DFT results

## Fr2ZnCdAs2 (space group P-6m2), 1 + 1 superlattice
PET-MAD-S 1.6 (machine-learned potential) results
atomic volume: 34.4 Å^3/atom

## HfMn2As2 (space group I4/mmm)
DFT-PBEsol results
atomic volume: 14.6 Å^3/atom

## CsKCeI5Br (space group Cm), 2 + 2 superlattice
MACE-MPA-0+D3(BJ) (machine-learned potential) results
atomic volume: 43.2 Å^3/atom

## ZnSnGePBi (space group P1)
PET-MAD-S 1.6 (machine-learned potential) results
atomic volume: 24.9 Å^3/atom

## Mn2Rh2Co2AlGa (space group P-4m2), 2 + 2 superlattice
DFT-r2SCAN results
atomic volume: 12.7 Å^3/atom

## HfTiZr2S2Se6 (space group Pm), 1 + 1 superlattice
r2SCAN+D3(BJ) results
atomic volume: 23.9 Å^3/atom

## Ga2B2N3Sb (space group R3m)
r2SCAN+rVV10 results
atomic volume: 11.6 Å^3/atom

## K2Ga2O2TeS (space group Pmm2), 1 + 1 superlattice
SevenNet-0 (machine-learned potential) results
atomic volume: 23.6 Å^3/atom

## Ag2AlGaO4 (space group P-6m2), 2 + 2 superlattice
DFT-HSE06 results
atomic volume: 11.6 Å^3/atom

## Ta4FeCo (space group I422)
MACE-MPA-0 (machine-learned potential) results
atomic volume: 15.6 Å^3/atom

## Mo2Ag2CuAl3 (space group P4mm)
DFT-r2SCAN results
atomic volume: 15.2 Å^3/atom

## La2Au8InAg (space group P-4m2), 2 + 2 superlattice
DFT-r2SCAN results
atomic volume: 20.9 Å^3/atom

## zeta-Fe2N-type W2C
PET-MAD-S 1.6 (machine-learned potential) results
atomic volume: 12.5 Å^3/atom

## Sb2As5P5 (space group Pc), 2 + 2 superlattice
DFT-PBEsol results
atomic volume: 20.7 Å^3/atom

## LiSePS (space group Pm)
DFT-PBEsol results
atomic volume: 18.5 Å^3/atom

## Y2CuAgO4 (space group P-3m1), 2 + 2 superlattice
BEEF-vdW results
atomic volume: 16.5 Å^3/atom

## Ir2In3 (space group P-3m1)
DFT-HSE06 results
atomic volume: 19.3 Å^3/atom

## ZrTiNb4Cd2 (space group P-4m2), 1 + 1 superlattice
r2SCAN+D3(BJ)-ATM results
atomic volume: 18.6 Å^3/atom

## VCrPt2 (space group P4/mmm), 1 + 1 superlattice
MACE-MPA-0 (machine-learned potential) results
atomic volume: 14.3 Å^3/atom

## Ca4CdSn2 (space group R-3m)
DFT-r2SCAN results
atomic volume: 31.5 Å^3/atom

## TiGeO4 (space group P-42_1m), 2 + 2 superlattice
DFT-r2SCAN results
atomic volume: 9.9 Å^3/atom

## TiNbAl2 (space group P4/mmm), 1 + 1 superlattice
DFT-r2SCAN results
atomic volume: 16.4 Å^3/atom

## In2SbAs (space group P4/mmm), 3 + 3 superlattice
DFT-PBEsol results
atomic volume: 25.2 Å^3/atom

## VSeS (space group P3m1), 3 + 3 superlattice
rev-vdW-DF2 results
atomic volume: 18.2 Å^3/atom